Simulation summary

According to PET-OMat-S (machine-learned potential), MoVGeSi$_3$ (Amm2, #38) has a lowest optical phonon at the zone centre (negative if imaginary) of 158.0 cm⁻¹.